Hf4 S3 Se7 Sn1 in P3m1, #156 | LDA (remark: doubtful: the gap is so narrow that the bands may be crossed or inverted) | calculated minimum vertical band gap 1.027 eV
Mo1 Ta4 V1 in Amm2, #38 | TM | volume per atom 16.7 Å3/atom
C12H11Cl3CoN6 in P-1, #2 | rVV10 | magnetic moment 0.09 Bohr magnetons per atom
BaVCoP2 in I-4m2, at 6 GPa | PBEsol+DMFT | largest persistent d-electron local moment in the paramagnet 0.576 μB | max. d-shell μ_inst 1.935 μB | mass enhancement m*/m 1.534
Ni7 Ta6 in R-3m, #166 | r2SCAN | compression modulus 234 GPa
AsSeF in P63mc | PET-MAD-S 1.6 (machine-learned potential) (remark: without LO-TO splitting) | highest phonon wavenumber at q = 0 (without LO–TO splitting) 315 1/cm
Sn1 Y1 Zn1 in P6_3/mmc, #194 | PBEsol+U | density of states within about 0.2 eV of the Fermi energy 0.452 states/eV per atom
Co4 Ni1 Ta1 in F-43m, #216 | PBEsol+DMFT | largest persistent d-electron local moment in the paramagnet 0.451 μB | max. d-shell μ_inst 1.492 μB | mass enhancement m*/m 1.774
Xe in Fmmm, #69 | r²SCAN+D3(BJ) | volume per atom 68.1 Å3/atom
Bi2 O6 U1 in P-3m1, #164 | LDA+U | static dielectric constant ε_0 36.8
Ge1 Mn1 Sc1 in P4/nmm, #129 | HISS | magnetic moment 1.29 Bohr magnetons per atom
P in R-3m, #166, at 4 GPa | rVV10 (remark: doubtful) | m_h* (harmonic average over directions) 1.378 m₀ [measured: P (black phosphorus, Cmce) at ambient pressure: hole mass = 0.222 m_e (single crystal, cyclotron mass, field perpendicular to ac plane, 1.3-3.2 meV, cyclotron resonance)]
Ti2WSi3C6 in P3m1 | PET-OMat-S (machine-learned potential) | G_H 70.02 GPa | E_Hill 186.8 GPa | elastic stiffness constant C11 315.7 GPa | elastic stiffness constant C12 114.1 GPa | elastic stiffness constant C13 121.8 GPa | elastic stiffness constant C33 338.7 GPa
Cr1 Mn6 Mo2 Si3 in C2/m, #12 | PBEsol | formation energy from the elements -0.32 eV/atom
C8H4N2Se2 in P21/c, at 1.5 GPa | rVV10 | volume per atom 11.4 Å3/atom
Au8 In1 Pd2 Sn1 in P-1, #2, (001) biaxial strain, ε = -0.75% | r2SCAN | density of states within about 0.4 eV of the Fermi energy 0.306 states/eV per atom | avg. in-plane stress (+ = tension) -0.790 GPa
Ni1 Pt2 Ta1 in I4/mmm, #139 | HSE06 | compression modulus 280 GPa
Cd4 S1 Se3 in Pmm2, #25 | GLLB-SC | m_h* (harmonic average over directions) 0.311 m₀
Mo5 Nb2 in C2/m, #12, (001) biaxial strain, ε = +3% | HSE06 | calculated bandgap 0.00 eV
orthorhombic WSnO4, [001]–[100] shear strain: +4.5% | r²SCAN+rVV10 | calculated minimum vertical band gap 1.643 eV [measured: unstrained WSnO4 (β, cubic, P213): band gap = 2.6 eV]
O5 Sr2 Y2 in P4/mmm, #123, with the lattice vectors of Sr2Sc2O5 | r2SCAN | median optical transition energy E_med 9.277 eV
Nb5MoCo4 in P4/mmm, -1% biaxial strain in the (001) plane | PET-OMat-S (machine-learned potential) (remark: doubtful: it relaxed to a cell whose proportions differ from the given one's by over 8%) | total energy per atom referenced to zero strain 1.989 meV atom⁻¹ | avg. in-plane stress (+ = tension) -2.104 GPa
S3 Sr2 in P-1, #2 | HSE06 (remark: doubtful) | m_h* (harmonic average over directions) 1.023 m₀
Cr1 Mn1 Pt6 in P4/mmm, #123, (110) biaxial strain, ε = +2% | PBEsol+SOC | magnetic moment 0.85 Bohr magnetons per atom